Computed values

α-CdSO4, (100) surface plane, 9.8-Å-thick slab
functional: PBEsol
ionization potential: 7.6 eV

TiSiO4 (Cmmm), (010) surface plane, 12.6-Å-thick slab
functional: HSE03
ionization potential: 8.5 eV

alpha-Ga2O3 (R-3c), (0001) surface plane, 11.2-Å-thick slab
functional: PBE+D4
ionization potential: 6.9 eV

ordered Cs0.5Rb0.5O (Imm2), (100) surface plane, 4.2-Å-thick slab
functional: HSE06@PBE
ionization potential: 3.2 eV

In3PAsSb (Imm2), (100) surface, 8.7 Å film
functional: r2SCAN+rVV10
ionization potential: 4.9 eV

ordered AlP0.2As0.8 (R3m), (11-20) surface plane, 8.0-Å-thick slab
functional: HSE06
ionization potential: 5.9 eV

GeSb2Se2Te2 (R3m), nanosheet, layer number N = 1
functional: LDA
remark: doubtful
ionization potential: 5.3 eV

GeBi2Se2Te2 (R3m), sheet, 1 layer
functional: rev-vdW-DF2
remark: doubtful
ionization potential: 4.9 eV

ScInO3 (R3c), (11-20) surface plane, 8.1-Å-thick slab
functional: HSE03
ionization potential: 7.4 eV

AlB2N3 (I-4m2), (100) surface plane, 4.1-Å-thick slab
functional: WC
ionization potential: 5.3 eV

hexagonal GaTe, nanosheet, 2-layer
functional: rev-vdW-DF2
ionization potential: 5.1 eV
experiment: GaTe (C2/m): ionisation energy = 4.95 eV

PbCdSe2 (Pmn21), (100) surface, 4.0 Å film
functional: HSE06@PBE
ionization potential: 5.5 eV

AuAlAsBr (Cc), (010) surface plane, 22.8-Å-thick slab
functional: PBE
ionization potential: 5.2 eV

CdCl2 (R-3m), nanosheet, 3-layer
functional: PBE0@PBE
ionization potential: 9.3 eV

In2AlP2As (P3m1), (11-20) surface plane, 8.3-Å-thick slab
functional: rev-vdW-DF2
ionization potential: 5.5 eV

Al3PAs2 (I-4m2), (100) surface plane, 9.9-Å-thick slab
functional: HSE06
ionization potential: 5.9 eV